Crystal & Symmetry & Case & experiment & Functional & Remark & Result \\
\hline
cubic Kr & Fm$\bar{3}$m & - & Kr (solid, Fm-3m): band gap = 11.6 eV (single crystal) & HSE06+D3 & - & calculated energy band gap 8.7 eV \\
trigonal Sb$_{3}$AlN$_{2}$As$_{2}$ & P3m1 & - & - & r2SCAN meta-GGA & - & V/N 23 Å^3/atom \\
trigonal ZrPt$_{2}$Se$_{6}$ & P$\bar{3}$1m & - & - & HSE06+D3(BJ) & - & calculated min. direct gap 1.418 eV \\
Hf6SnBi2 & P-62m & - & - & DFT (PBEsol) & without LO-TO splitting & maximum zone-center phonon frequency (no LO-TO splitting) 243 cm^-1 \\
tetragonal Cs$_{2}$Cd$_{2}$AsBi & P4mm & - & - & DFT (PBEsol) & - & V/N 34 Å^3/atom \\
rhombohedral Ti$_{3}$MoC$_{3}$N & R3m & -0.75% isotropic strain within the (10$\bar{1}$0) plane & - & HSE06 hybrid DFT & - & average DOS within approximately ±0.2 eV of the Fermi level 0.287 states/eV per atom \\
zircon (ZrSiO$_{4}$) & - & -1% isotropic strain within the (110) plane & unstrained ZrSiO4 (body-centred tetragonal, I41/amd): band gap = 6.5 eV (approximate experimental value) & DFT (PBEsol) & - & calculated energy band gap 4.7 eV \\
Hf2ZrO & Cc & -0.5% biaxial strain in the (001) plane & - & r2SCAN meta-GGA & - & V/N 17 Å^3/atom \\